DFT results

| Formula | Case | Functional | Remark | Result |
|---|---|---|---|---|
| amorphous InGaZnO4 quenched at 270 K/ps | Ga atom (bonded to 5 O at 1.87 to 2.10 Å), quenched, defect-free, sample ID 7 | HSE06 on r²SCAN geometries | such values missed their lab check; a learned potential made the glass | ⁷¹Ga quadrupole coupling constant (C_Q) -13.1 MHz |
| amorphous form of Ga2O3 | Ga atom (with a share of the trapped electrons; neighbours O at 1.89, 1.91 and 1.93 Å; nearest metal Ga at 2.37 Å; 3.17 Å from the defect) at interstitial H (charge -1; as a hydroxyl; nearest metals Ga at 2.4 Å, Ga at 2.7 Å, Ga at 2.8 Å, Ga at 2.9 Å and Ga at 3.1 Å) | HSE06 on r²SCAN geometries | such values missed their lab check; a learned potential made the glass; metals trap two of the electrons, and in HSE06 such forms are almost never as stable as charge +1 | ⁷¹Ga quadrupole coupling constant (C_Q) -28.8 MHz; electric field gradient asymmetry parameter 0.31 |
| amorphous In-Ga-Zn oxide (In:Ga:Zn = 1:3:2) | Ga atom (bonded to 4 O at 1.82 to 1.87 Å), defect-free, quenched sample 2 | LAK on r²SCAN geometries | such values missed their lab check; a learned potential made the glass | ⁷¹Ga quadrupole coupling constant (C_Q) -6.7 MHz |
| amorphous In-Ga mixed oxide with a molar In-to-Ga ratio of 1:5 | Ga atom (bonded to 4 O; 3.81 Å from the defect) at interstitial H (charge -1; as a hydroxyl; nearest metals Ga at 2.6 Å, Ga at 2.6 Å, In at 2.8 Å, Ga at 3.1 Å and Ga at 3.1 Å) | LAK on r²SCAN geometries | such values missed their lab check; a learned potential made the glass; metals trap two of the electrons, and in HSE06 such forms are almost never as stable as charge +1 | ⁷¹Ga quadrupole coupling constant (C_Q) -19.7 MHz |
| amorphous Ga-Zn mixed oxide with a molar Ga-to-Zn ratio of 5:1 | Ga atom (bonded to 4 O; 3.17 Å from the defect) at interstitial H (charge +1; as a hydroxyl; nearest metals Ga at 2.4 Å, Zn at 2.4 Å, Ga at 2.6 Å, Ga at 3.1 Å and Ga at 3.2 Å) | LAK on r²SCAN geometries | such values missed their lab check; a learned potential made the glass | ⁷¹Ga quadrupole coupling constant (C_Q) -23.1 MHz |
| amorphous In-Ga mixed oxide with a molar In-to-Ga ratio of 1:2 | Ga atom (bonded to 4 O; 2.63 Å from the defect) at an O vacancy holding two H (charge 0; as two H on metals; the missing O was bonded to 1 In and 2 Ga; nearest metals Ga at 1.9 Å, In at 2.4 Å, In at 3.1 Å, Ga at 3.3 Å and Ga at 3.4 Å) | DFT (r2SCAN) | such values missed their lab check; a learned potential made the glass; includes a lasting rearrangement of the glass | ⁷¹Ga quadrupole coupling constant (C_Q) -10.7 MHz; electric field gradient asymmetry parameter 0.68 |
| amorphous 1:4:1 indium-gallium-zinc oxide | Ga atom (bonded to 4 O; 3.43 Å from the defect) at an O vacancy holding one H (charge -1; as H on metal; the missing O was bonded to 1 In and 2 Ga; nearest metals Ga at 1.7 Å, In at 1.8 Å, Ga at 2.3 Å, Ga at 3.2 Å and Ga at 3.3 Å) | DFT (r2SCAN) | such values missed their lab check; a learned potential made the glass; metals trap two of the electrons, and in HSE06 such forms are almost never as stable as charge +1 | ⁷¹Ga quadrupole coupling constant (C_Q) 8.8 MHz; electric field gradient asymmetry parameter 0.49 |